Computed values

Within r2SCAN meta-GGA, Sc2NbO5 (P21/c) is found to have an E_f of -3.40 eV atom⁻¹.

Within r2SCAN+rVV10, Mn2Zn3Sb4 (P-3m1) is found to have an E_f of 0.05 eV atom⁻¹.